V_Ge in rutile GeO2 (space group P42/mnm) (charge -3, spin 1/2, about C1 symmetry, nucleus: Ge with 6 O at 1.76 to 1.98 Å, 4.33 Å from the atom with the most spin) was studied in HSE06 hybrid DFT, where its quadrupole coupling eQVzz/h of ⁷³Ge equals 24.3 MHz, its field-gradient asymmetry η equals 0.63 and its net spin on the atom (in its Voronoi cell) equals -0.001 electrons.